{"compound": "CaMnReO8", "space_group": "Cm", "method": "PET-OMAD-S+D3(BJ) (machine-learned potential)", "mixing enthalpy with respect to P-3m1 CaMn2O8 and P-3m1 CaRe2O8 [meV atom⁻¹]": -1.582}